Calculated properties

CaCu9Cd2 (space group #127) by r²SCAN -> enthalpy of formation -0.08 eV/atom
DyRu3B2 (space group #191) by r²SCAN -> enthalpy of formation -0.52 eV/atom
Zn3Ga (space group #221) by r²SCAN -> enthalpy of formation 0.07 eV/atom
Mg2CrB6 (space group #55) by r²SCAN -> enthalpy of formation -0.26 eV/atom
Ni15Cu4Ga (space group P4/mmm) by r²SCAN -> enthalpy of formation -0.01 eV/atom
KNd(CO3)2 (space group #31) by r²SCAN -> enthalpy of formation -2.30 eV/atom
Mn8Fe3N8 (space group C2/m) by r²SCAN -> enthalpy of formation -0.42 eV/atom
Cs2K3TlBr6 (space group #12) by r2SCAN+rVV10 -> enthalpy of formation -1.80 eV/atom